Simulation summary

PBEsol gives Ca₂Os₃B₅ (C2, no. 5) (crystal structure from r²SCAN, cell edges b, c, a in order of increasing length) a product ρλ of resistivity and mean free path (constant mean free path, from the conductivity's mean over directions) of 25.6 ×10⁻¹⁶ Ω m².
TASK predicts that γ-TiAl (remark: not checked against measurements) has a product ρλ of resistivity and mean free path (constant mean free path, along a) of 8.68 ×10⁻¹⁶ Ω m², a product ρλ of resistivity and mean free path (constant mean free path, along c) of 10.4 ×10⁻¹⁶ Ω m² and a product ρλ of resistivity and mean free path (constant mean free path, averaged over directions) of 9.18 ×10⁻¹⁶ Ω m².
HSE06 gives NiAs-type RhTe (remark: not checked against measurements) a product ρλ of resistivity and mean free path (constant mean free path, along a) of 14.8 ×10⁻¹⁶ Ω m², a product ρλ of resistivity and mean free path (constant mean free path, along c) of 7.61 ×10⁻¹⁶ Ω m² and a product ρλ of resistivity and mean free path (constant mean free path, averaged over directions) of 11.3 ×10⁻¹⁶ Ω m².
HSE06 gives LaPt₂Ge₂ (P2₁/c, no. 14) (crystal structure from r²SCAN, cell edges b, c, a in order of increasing length) a product ρλ of resistivity and mean free path (constant mean free path, from the conductivity's mean over directions) of 21.4 ×10⁻¹⁶ Ω m².
r2SCAN gives Zr₉Pt₁₁ (I4/m, no. 87) (r2SCAN lattice parameters and atomic positions) a product ρλ of resistivity and mean free path (constant mean free path, along a) of 25.5 ×10⁻¹⁶ Ω m², a product ρλ of resistivity and mean free path (constant mean free path, along c) of 19.3 ×10⁻¹⁶ Ω m² and a product ρλ of resistivity and mean free path (constant mean free path, from the conductivity's mean over directions) of 23.0 ×10⁻¹⁶ Ω m².
PBEsol gives beta′-MgAg (remark: not checked against measurements) a product ρλ of resistivity and mean free path (constant mean free path) of 9.08 ×10⁻¹⁶ Ω m².
TASK gives MgAg₂Zn (Fm-3m, no. 225) (remark: not checked against measurements) a product ρλ of resistivity and mean free path (constant mean free path) of 8.92 ×10⁻¹⁶ Ω m².
LAK gives ZrIrSi (Pnma, no. 62) (r2SCAN-relaxed structure, b < a < c) a product ρλ of resistivity and mean free path (constant mean free path, along a) of 26.0 ×10⁻¹⁶ Ω m², a product ρλ of resistivity and mean free path (constant mean free path, along b) of 17.2 ×10⁻¹⁶ Ω m², a product ρλ of resistivity and mean free path (constant mean free path, along c) of 15.5 ×10⁻¹⁶ Ω m² and a product ρλ of resistivity and mean free path (constant mean free path, from the conductivity's mean over directions) of 18.6 ×10⁻¹⁶ Ω m².